Simulation summary

Ga3Sn (Cm) was studied in BLYP, where its volume per atom equals 26.5 Å^3/atom.

Within GGA-PBEsol, Mo₂Nb₃W₂ (Fmm2, No. 42) (+2.25% biaxial strain in the (001) plane) is found to have a volume per atom of 16.6 Å^3/atom.